Computed values

- N vacancy with added F near the interface of Si₃N₄ on the polar faces of GaN, 5.1 Å into the amorphous Si3N4 from interface 1, the Ga face, (0001), of GaN against Si3N4: HSE06 (remark: one site in one model; a metastable level; includes a wider rearrangement of the stack; this method missed its lab check) +1/0 trap level above the GaN valence band edge 2.33 eV
- vacancy on the Ga site near the interface of HfO₂ and GaN (0001), 6.1 Å into the GaN from interface 1, the Ga face, (0001), of GaN against HfO2, at a site bonded to 4 N: HSE06 (remark: one site in one model; a metastable level; a broken-symmetry spin state; this method missed its lab check) +1/0 trap level above the GaN valence band edge 0.72 eV, energy from the +1/0 defect transition level up to the GaN CBM 2.49 eV, (+1/0) charge transition level above the VBM of amorphous HfO₂ 1.84 eV, (+1/0) charge transition level below the CBM of amorphous HfO₂ 3.72 eV
- interface-adjacent H interstitial in the SiO₂/GaN(11̄00) heterostructure, 4.6 Å into the amorphous SiO2 from interface 1, bonded to 1 O at charge +1, bonded to 1 Si at charge -1: r2SCAN (remark: one site in one model; a metastable level in HSE06; its depth differs with its charge; the same calculation in HSE06 missed its lab check) 0/-1 trap level above the GaN valence band edge 2.03 eV
- Al₂O₃/GaN(0001) with Ga_Al near the interface, 1.1 Å into the amorphous Al2O3 from interface 2, the N face, (000-1), of GaN against Al2O3, at a site bonded to 1 N + 4 O: HISS (remark: one site in one model; the same calculation in HSE06 missed its lab check) +1/0 trap level above the GaN valence band edge 0.49 eV
- a Ga vacancy near the interface of pseudomorphic Al0.25Ga0.75N on GaN(0001), 4.2 Å into the Al0.25Ga0.75N from interface 1, the Ga face, (0001), of GaN against Al0.25Ga0.75N, at a site bonded to 4 N: TASK (remark: one site in one model; a metastable level in HSE06; the defect moves or rebonds away from this site; not converged with the cell's size; the same calculation in HSE06 missed its lab check) +3/+2 trap level above the GaN valence band edge 0.53 eV
- missing O atom near the interface of an Al₂SiO₅ film on GaN(0001), 3.3 Å into the amorphous Al2SiO5 from interface 2, the N face, (000-1), of GaN against Al2SiO5, at a site bonded to 1 Al + 1 Si: HSE06 (remark: one site in one model; a metastable level; a nearby site is lower; a lower state of another sort isn't counted; this method missed its lab check) +1/0 trap level above the GaN valence band edge 1.89 eV, energy from the +1/0 defect transition level up to the GaN CBM 1.32 eV, (+1/0) charge transition level above the VBM of amorphous Al₂SiO₅ 2.79 eV, (+1/0) charge transition level below the CBM of amorphous Al₂SiO₅ 2.93 eV
- H_i near the interface of Al₀.₅Ga₀.₅N grown pseudomorphically on GaN(0001), 2.7 Å into the GaN from interface 1, the Ga face, (0001), of GaN against Al0.5Ga0.5N, bonded to 1 N at charge +1, bonded to 3 Ga at charge -1: HSE06 (remark: one site in one model; one charge is only metastable; its depth differs with its charge; this method missed its lab check) +1/0 trap level above the GaN valence band edge 3.78 eV, energy from the +1/0 defect transition level up to the GaN CBM -0.57 eV, +1/0 trap level above the Al₀.₅Ga₀.₅N valence band edge 4.18 eV, energy from the +1/0 defect transition level up to the Al₀.₅Ga₀.₅N CBM -0.04 eV